Q: What does DFT-r2SCAN give for CuFeBi (P4/nmm, No. 129) (-0.8% [001] uniaxial strain)?
A: The near-Fermi-level density of states (DOS, window half-width ≈ 0.2 eV) is 0.402 states/eV per atom, the electron spin polarization in an energy window around EF is -23.47 %, the largest local magnetic moment (spin contribution) is 2.949 μB, the μ_orb of the most magnetic element is 0.097 μB, the ΔE vs. the undeformed cell is 0.118 meV atom⁻¹ and the axial stress under uniaxial loading (tensile positive) is -0.440 GPa.

Q: What does SCAN+rVV10 give for Mg₂Sc₂Pt₃ (R3̄m, No. 166) (+3% (0001) biaxial strain, out-of-plane dimension fixed)?
A: The near-Fermi-level density of states (DOS, window half-width ≈ 0.2 eV) is 0.557 states/eV per atom, the ΔE vs. the undeformed cell is 26.49 meV atom⁻¹ and the direction-averaged in-plane stress σip (positive for tension) is 7.727 GPa.

Task: estimate the DFT-HSE06 result for NiAs-type BeTe (P63/mmc).
Answer: near-Fermi-level density of states (DOS, window half-width ≈ 0.2 eV) 0.093 states/eV per atom

Task: estimate the optPBE-vdW result for Pd₅In (Cmmm, No. 65).
Answer: near-Fermi-level density of states (DOS, window half-width ≈ 0.2 eV) 0.905 states/eV per atom

Task: estimate the DFT (LDA) result for PbZnSbF (P4/nmm, No. 129).
Answer: near-Fermi-level density of states (DOS, window half-width ≈ 0.2 eV) 0.180 states/eV per atom

Q: What does OFR2 give for HfSi₃C₂Ge₂ (P4̄m2, No. 115)?
A: The near-Fermi-level density of states (DOS, window half-width ≈ 0.2 eV) is 0.316 states/eV per atom.

Q: What does DFT-r2SCAN give for TiMo₄Cu (F4̄3m, No. 216)?
A: The near-Fermi-level density of states (DOS, window half-width ≈ 0.2 eV) is 1.176 states/eV per atom, the GH is 61.24 GPa, the aggregate Young's modulus Y (VRH) is 165.9 GPa, the elastic stiffness coefficient c11 is 243.5 GPa, the elastic stiffness coefficient c12 is 162.6 GPa and the elastic stiffness coefficient c44 is 80.89 GPa.

Task: estimate the optB88-vdW result for NbAu (P4/mmm).
Answer: near-Fermi-level density of states (DOS, window half-width ≈ 0.2 eV) 0.890 states/eV per atom and ⟨vF⟩ 5.204 10⁵ m/s

Q: What does r²SCAN+SOC give for V₄Pd (Fmmm, No. 69) (pressurized to 12 GPa)?
A: The near-Fermi-level density of states (DOS, window half-width ≈ 0.2 eV) is 1.108 states/eV per atom.

Task: estimate the mBEEF result for SnGe2STe2 (P-3m1).
Answer: near-Fermi-level density of states (DOS, window half-width ≈ 0.2 eV) 0.032 states/eV per atom

Q: What does DFT-PBEsol give for U₂Ni₂In (P4/mbm, No. 127) (+1.6% equibiaxial strain in (001))?
A: The near-Fermi-level density of states (DOS, window half-width ≈ 0.2 eV) is 2.364 states/eV per atom, the electron spin polarization in an energy window around EF is 70.00 % and the largest local magnetic moment (spin contribution) is 1.027 μB.

Task: estimate the TPSS result for SnPtS₃Te (P3m1, No. 156) (+1.6% [112̄0] uniaxial strain).
Answer: near-Fermi-level density of states (DOS, window half-width ≈ 0.2 eV) 0.237 states/eV per atom